Simulation summary

[GGA-PBEsol] Al1 Hf1 Ni1 Pd1 (P-6m2, hexagonal): density of states within about 0.4 eV of the Fermi energy = 0.555 states/eV per atom